{"compound": "CsAgHfTe₃", "space_group": "P2₁/m, No. 11", "system": "Co(Hf) defect, at the allowed chemical potentials that minimize its formation energy", "method": "r2SCAN+rVV10 with HSE06 band edges", "remark": "further charges may be stable", "formation energy (EF = Eg/2) [eV]": 1.32}